Computed values

fluorinated monoclinic HfO2(-111) surface (18.3 F/nm²), surface F atom (bonded to Hf; 0.4 Å below the adsorbate-free surface's top heavy atom) beside intact adsorbed AlMe2Cl, adsorbate coverage of 0.76 per nm² by r²SCAN+rVV10 (remark: the surface is metastable, as it has a lower form; a bond of the surface opens) → bond length F-Hf 1.91 Å